First-principles data

crystal	symmetry	system	method	remark	mean radial displacement of the defect's first coordination shell (positive outward) [Å]	largest displacement of a host atom [Å]
SrY₂Sn₉	P4/mmm, no. 123	neutral Sn vacancy (V(Sn)) (site 3 of 4), supercell size: 24 atoms	r2SCAN	-	-0.072	0.337
AgCu₃Al₂	P3m1, no. 156	neutral Cu vacancy (V(Cu)) (site 3 of 3), supercell size: 54 atoms	r2SCAN	-	-0.003	0.096
Zr₇C₃N₄	Cm, no. 8	neutral Zr vacancy (V(Zr)) (site 1 of 7), supercell size: 42 atoms	r2SCAN	-	0.145	0.166
CrAsSe	Pca2₁, no. 29	neutral antisite Cr on the Se sublattice (Cr(Se)), supercell size: 24 atoms	PBEsol	doubtful	-0.405	1.304
Al₆BP₇	R3m, no. 160	neutral Al vacancy (V(Al)) (site 5 of 6), supercell size: 56 atoms	r2SCAN	-	-0.004	0.097
Ru₆ZnSi₅	C2/m, no. 12	neutral Si vacancy (V(Si)) (site 2 of 3), supercell size: 24 atoms	r2SCAN	-	0.060	0.092
Sn₂Ge₃SeTe₄	Cm, no. 8	neutral Te vacancy (V(Te)) (site 1 of 4), supercell size: 30 atoms	r2SCAN+rVV10	-	-0.214	0.263
HfTa₂V₃C₆	P4mm, no. 99	neutral Ta vacancy (Vac(Ta)) (site 1 of 2), supercell size: 48 atoms	r2SCAN	-	0.006	0.174
CsMgAgSe₂	C2/m, no. 12	neutral Ag vacancy (V(Ag)), supercell size: 30 atoms	r2SCAN	-	-0.810	0.810
V₂FeNiSn₂	I4̄2d, no. 122	neutral antisite Sn on the vanadium sublattice (Sn(V)), supercell size: 24 atoms	PBEsol	-	0.059	0.104
Hf₂V₃Rh	R3̄m, no. 166	neutral antisite Rh on the Hf sublattice (Rh(Hf)), supercell size: 24 atoms	r2SCAN	-	-0.021	0.092
Zr₂Ta₃Ir	P6₃/mmc, no. 194	neutral Ta vacancy (V(Ta)), supercell size: 36 atoms	r2SCAN	-	-0.009	0.131